r2SCAN run on Mg2SiO4 (Cmc21), at 300 K finished: cubic anharmonic force as a percentage of the harmonic force at classical thermal displacements = 11, 4ph percentage of the scattering rate of heat-carrying modes = 9, coherence contribution to lattice thermal conductivity in percent = 8